First-principles data

We ran r2SCAN on LiSrV2O6 (space group Cmmm, #65) and found that its total magnetic moment per atom is 0.10 μB/atom.
When CrSeO4 (space group C2/c, #15) (cell parameters taken from PdSeO4) is calculated with PBEsol, the total magnetic moment per atom is 0.67 μB/atom.
When Pd4VSi (space group Pmmn, #59) is calculated with PBE (remark: not the ground state), the total magnetic moment per atom is 0.26 μB/atom.
We ran r2SCAN on Cs2Mn3O4 (space group C2/c, #15) and found that its total magnetic moment per atom is 0.00 μB/atom.
We ran PBE on ordered Ba0.5Sr0.5RuO3 (space group Amm2, #38) (uniaxial [100] strain of +3%) and found that its total magnetic moment per atom is 0.00 μB/atom.
When RuCo3 (space group P-6m2, #187) (pressure: 20 GPa) is calculated with LAK, the total magnetic moment per atom is 0.00 μB/atom.
We ran LDA on praseodymium mononitride (space group Fm-3m, #225) and found that its total magnetic moment per atom is 1.00 μB/atom.
When NiAlF5 (space group C2/m) is calculated with PBEsol, the total magnetic moment per atom is 0.00 μB/atom.
We ran r2SCAN on Mn2CoNi (space group Pmmm) and found that its total magnetic moment per atom is 0.34 μB/atom.
We ran LDA on CaCu5-type LaCo5 (space group P6/mmm) (+1% uniaxial strain along [1-100]) and found that its total magnetic moment per atom is 1.08 μB/atom. Experimentally, unstrained LaCo5 (CaCu5 type, P6/mmm) has a saturation moment per atom of 1.18 μB.
We ran PBEsol on TiMo2CrB4 (space group Amm2) and found that its total magnetic moment per atom is 0.00 μB/atom.
We ran r2SCAN on nickel and found that its total magnetic moment per atom is 0.71 μB/atom. When it is measured, the saturation moment per atom is 0.604 μB (fcc, 0 K).
When Mn3O2F4 (space group P4_2/mnm, #136) is calculated with r2SCAN, the total magnetic moment per atom is 1.44 μB/atom.
When Pd2CoNiO4 (space group P2/m) is calculated with PBEsol, the total magnetic moment per atom is 0.11 μB/atom.
When NdZn2Si2 (space group I4/mmm) (at 8 GPa) is calculated with PBEsol, the total magnetic moment per atom is 0.71 μB/atom.
When NiAs-type iron monotelluride (starting from the orthorhombic Pnma phase) is calculated with PBEsol, the total magnetic moment per atom is 0.72 μB/atom.
When K4Mn3ZnF12 (space group Im-3m, #229) is calculated with PBE+U, the total magnetic moment per atom is 0.25 μB/atom.
We ran r2SCAN on FePtNi2 (space group Pmmm, #47) (ε_biax = -0.8% in the (001) plane) and found that its total magnetic moment per atom is 1.21 μB/atom.
We ran PBE on HfVO4 (space group Pc) (at 4 GPa) and found that its total magnetic moment per atom is 0.17 μB/atom.
When MgCrO2 (space group R-3m) is calculated with r2SCAN (remark: not the ground state), the total magnetic moment per atom is 0.97 μB/atom.
When La2FeAlO6 (space group Fm-3m, #225) (pressure: 6 GPa) is calculated with PBE+U, the total magnetic moment per atom is 0.50 μB/atom.
We ran LDA on PbTiN2 (space group P-6m2, #187) and found that its total magnetic moment per atom is 0.13 μB/atom.
We ran PBE on Fe6Co5Ni (space group Cmmm, #65) (ε_biax = +1% in the (100) plane) and found that its total magnetic moment per atom is 2.17 μB/atom.
We ran PBEsol on titanium(III) oxyfluoride (space group R-3m, #166) (ε_biax = +1% in the (0001) plane) and found that its total magnetic moment per atom is 0.33 μB/atom.